| compound | space group | theory | remark | result |
|---|---|---|---|---|
| BaMgAg2In2 | P-3m1 | r²SCAN | metallic, and in good metals electrons carry most of the heat | electronic thermal conductivity from the Wiedemann–Franz law at 300 K 33 W/(m K); Pugh's ductility index (B/G) 2.18; P-wave velocity V_P 3.46 km/s; sound velocity v_T (shear mode) 1.85 km/s; average elastic wave velocity v_m 2.06 km/s; characteristic Debye temperature Θ 206 K; minimum lattice thermal conductivity κ_min 0.45 W/(m K) |
| C16H20Mo6N6NiO22 | P-1, #2 | r2SCAN+rVV10 | - | formation energy per atom -0.9 eV per atom |
| Ca2LaBi5 | I4/mmm, #139 | r2SCAN+rVV10 | - | partial DOS of Ca 3d states at E_F per eV and Ca atom 0.19; partial DOS of La 5d states at E_F per eV and La atom 0.50; partial DOS of La 4f states at E_F per eV and La atom 0.18; partial DOS of Bi 6s states at E_F per eV and Bi atom 0.026; partial DOS of Bi 6p states at E_F per eV and Bi atom 0.53 |
| PdCu2Zn5 | I4/mmm, #139 | r²SCAN | - | density of states at the Fermi level 0.26 per eV per atom |